DFT results

| Compound | System | Method | Calculated lowest dipole-allowed excitonic transition energy (using the G_0W_0 gap) [eV] |
|---|---|---|---|
| wolframite-type ScTaO4 | gap: G0W0 | the Bethe-Salpeter equation (on r2SCAN's bands, from G0W0's gap) | 5.59 |